Computed values

compound, case, functional, average distance between the defect Si and its 3 neighbouring Ga atoms in a supercell of 64 lattice sites sampled at a single k-point [angstrom]
ZB gallium arsenide, "nearest-neighbor Va_Ga–Si_As pair, C3v-symmetric defect, net charge -2", HSE06 at r2SCAN's lattice, 2.406